Simulation summary

* Si(100)-(2×1) with two Cl per dimer, one on each dimer atom, reaction SiH3Cl → SiH3* + Cl* (opening one of the surface's Si-Si bonds), lateral cell area 1.18 nm², under 10 Pa of gas: transition-state theory on ωB97M-V//r2SCAN+rVV10 (remark: r2SCAN+rVV10 missed its lab check on sticking probabilities; the product can fall back, so it assumes a further step that takes 1 s; with estimated vibrations) log10 of the net rate per site in s⁻¹, ignoring competing reactions (150 °C) -33.2, log10 of the net rate per site in s⁻¹, ignoring competing reactions (250 °C) -27.3, log10 of the net rate per site in s⁻¹, ignoring competing reactions (350 °C) -24.8, log10 of the net rate per site in s⁻¹, ignoring competing reactions (450 °C) -23.2